{"compound": "N₄NbTa₂Zr", "space_group": "P6̄m2", "method": "PBEsol", "bulk modulus [GPa]": 330}